Compound; Symmetry; Theory; Mean electron mass [electron masses]
K4Na2Li2TeSe3; Fmm2; r²SCAN+D4; 0.28
LaScV₂O₈; #119; DFT-r2SCAN; 1.20